Calculated properties

Rh$_4$NiPdZn$_6$ (I4/mmm)
functional: WC
remark: doubtful: it includes the strain energy of another functional's geometry
ΔE$_{mix}$ vs. P4/mmm Rh$_2$PdZn$_3$ and P4/mmm Rh$_2$NiZn$_3$: 10.20 meV/atom